Computed values

At the r2SCAN+rVV10 level, orthorhombic Ba5As2O2 (Ima2) (remark: without LO-TO splitting) shows a highest phonon wavenumber at q = 0 (without LO–TO splitting) of 371 cm⁻¹.
At the r²SCAN level, tetragonal CuMg14AlO16 (P4/mmm) (at 600 K) shows a 50% thermal conductivity accumulation frequency of 73 cm⁻¹ and a 90% thermal conductivity accumulation frequency of 380 cm⁻¹.